Within r2SCAN, SrPdCuGe2 (I-4m2, #119) is found to have a bulk resistivity at room temperature of 23.0 μΩ cm.
Within r2SCAN, SrCaGa2Si2 (P63/mmc, #194) is found to have a bulk resistivity at room temperature of 110.0 μΩ cm.
Within r2SCAN, cubic Laves phase DyAl2 is found to have a bulk resistivity at room temperature of 38.0 μΩ cm.
Within r2SCAN, Sr4Rh (Cmce, #64) is found to have a bulk resistivity at room temperature of 22.0 μΩ cm.
Within PBEsol+SOC, Sc4Bi3Se (Cmmm, #65) is found to have a bulk resistivity at room temperature of 36.0 μΩ cm.
Within r2SCAN, La4Sb3 (I-43d, #220) is found to have a bulk resistivity at room temperature of 190.0 μΩ cm.
Within r2SCAN, Ca2MgPt2 (Immm, #71) is found to have a bulk resistivity at room temperature of 9.4 μΩ cm.
Within PBEsol+SOC, YPt2Sn (P63/mmc, #194) is found to have a bulk resistivity at room temperature of 21.0 μΩ cm.
Within r2SCAN, Ti6Pd7Al16 (Fm-3m, #225) is found to have a bulk resistivity at room temperature of 81.0 μΩ cm.
Within r2SCAN, ThNi2H2 (P6/mmm, #191) is found to have a bulk resistivity at room temperature of 18.0 μΩ cm.
epsilon-TaN (P-62m, #189) was studied in r2SCAN, where its bulk resistivity at room temperature equals 12.0 μΩ cm. In experiments on TaN (P-62m), the resistivity is 128 μΩ cm (ε).
Within PBEsol, Ni2Pd (I4/mmm, #139) is found to have a bulk resistivity at room temperature of 2.8 μΩ cm.
Within r2SCAN, BiSc3Te2 (I4/mmm, #139) is found to have a bulk resistivity at room temperature of 47.0 μΩ cm.
HoCd3 (Cmcm) was studied in r2SCAN, where its bulk resistivity at room temperature equals 18.0 μΩ cm.
Heusler ScNi2Al was studied in r2SCAN, where its bulk resistivity at room temperature equals 13.0 μΩ cm.
Fe3Al2Si4 (Cmcm, #63) was studied in r2SCAN, where its bulk resistivity at room temperature equals 18.0 μΩ cm.
Within r2SCAN, Nb4CuSi (P4/mcc, #124) is found to have a bulk resistivity at room temperature of 73.0 μΩ cm.
Within r2SCAN, Ni3C (R-3c) is found to have a bulk resistivity at room temperature of 28.0 μΩ cm.
Pd7Ga3 (C2/m, #12) was studied in r2SCAN, where its bulk resistivity at room temperature equals 20.0 μΩ cm.
V4AlC3 MAX phase (P63/mmc) was studied in r2SCAN, where its bulk resistivity at room temperature equals 37.0 μΩ cm.
Within r2SCAN, BaAl2Ge2 (I4/mmm) is found to have a bulk resistivity at room temperature of 85.0 μΩ cm.
Within PBEsol+SOC, D03 TaW3 is found to have a bulk resistivity at room temperature of 4.8 μΩ cm.
Within r2SCAN, SrGaSi (P-6m2, #187) is found to have a bulk resistivity at room temperature of 210.0 μΩ cm.
Sr2Ir (Fm-3m) was studied in r2SCAN, where its bulk resistivity at room temperature equals 43.0 μΩ cm.